When a surface Sr atom (bonded to 8 O; 0.2 Å below the surface's top heavy atom; one of 8 alike) of bare tetragonal SrTiO3(001), SrO-ended is calculated with r2SCAN ΔSCF on r2SCAN+rVV10 geometries (remark: its lab check passed, but had no case like this; the real surface's full reconstruction is left out), the Sr 3d5/2 relative binding energy (substrate line set to zero) is 0.87 eV, the Sr 3d5/2 core-level shift excluding final-state screening, relative to the same line of the substrate is 0.74 eV and the ΔBE_final(Sr 3d5/2) vs. substrate peak is 0.13 eV.